Simulation summary

| Crystal | Symmetry | Case | Theory | Remark | Magnetic moment [μB/atom] |
|---|---|---|---|---|---|
| BaLuCuFeO5 | P4mm | uniaxially strained by +1.5% along [110] | r2SCAN | not the ground state | 0.54 |
| Cr2AsTe6 | P-31m | - | PBEsol | - | 0.48 |
| MgCoIrSn | F-43m | +1.5% biaxial strain parallel to (110) | PBEsol+SOC | - | 0.09 |
| NpF3 (neptunium trifluoride) | P63/m | - | PBEsol+SOC | - | 0.92 |
| Co5Si | Cmmm | ferromagnetically ordered | MGGAC | - | 1.33 |
| Rh5Fe | P4/mmm | at p = 15 GPa | LDA | not the ground state | 0.24 |
| Co3Sn2Sb | P4/mmm | - | PBEsol | - | 0.18 |
| CeZnPO | R-3m | - | PBEsol | - | 0.25 |
| SrLaVO4 | Fmm2 | - | HISS | - | 0.29 |
| NpPd2Si2 | I4/mmm | - | PBEsol | not the ground state | 0.74 |
| FeIr4In3 | P4/mmm | -1.2% biaxial strain parallel to (001) | r2SCAN | - | 0.54 |
| Sr2CoZnO2Se2 | P3m1 | - | r2SCAN+rVV10 | - | 0.38 |
| CrS (chromium(II) sulfide) | P63/mmc | - | MS0 | not the ground state | 1.75 |
| Ni9ZnBi2 | P4/mmm | - | WC | - | 0.03 |
| Rb2CuBrCl2I | Amm2 | - | revTPSS | not the ground state; doubtful: the run may have ended in a false, metastable or unconverged electronic or spin state | 0.00 |
| RuCo2NiGe2 | P3m1 | at the lattice parameters of RuCo2NiSi2 | GAM | - | 0.18 |
| MnGa2S2Se2 | P1 | - | LC-ωPBE | - | 0.71 |
| Ag2Cu2O3 | I41/amd | at 3 GPa | r2SCAN | doubtful | 0.28 |
| Co2PtNi | Pmma | - | vdW-DF | - | 1.08 |
| TiMnPtIn | F-43m | at the lattice parameters of TiMnPtAl | rSCAN | doubtful | 0.48 |
| TiSn2VSe3S5 | Pm | - | rev-vdW-DF2 | - | 0.08 |
| TiFeN | P4/nmm | 90° spin spiral | PBEsol | - | 0.00 |
| Pt2FePd | Imm2 | - | LDA | - | 0.90 |
| Fe3Co6Ni2Pd4 | P1 | - | HSEsol | - | 1.64 |
| Ba3RuFe2O9 | P-3m1 | - | LDA | - | 0.61 |
| UPt2Sn | P63/mmc | +2.4% (0001) biaxial strain, out-of-plane dimension fixed | BEEF-vdW | - | 0.61 |
| HfZr3Co4Pt4In4 | P-43m | ↑↑ spin arrangement | mBEEF | - | 0.48 |
| Ni3Co3Ga2 | Pmmm | +3.6% (001) biaxial strain, out-of-plane dimension fixed | PBEsol | - | 0.63 |
| CrPt2In | P4/mmm | +2.4% biaxial strain parallel to (001) | PBEsol | - | 0.00 |
| HfV2CrN4 | Cmmm | on the lattice of TiV2CrN4 | PBEsol | doubtful | 0.00 |
| Ba3FeSn2O9 | P-3m1 | uniaxially strained by +1.6% along [11-20] | PBEsol | - | 0.27 |
| V2Co3Ni3 | Pmmm | - | r2SCAN | doubtful | 0.09 |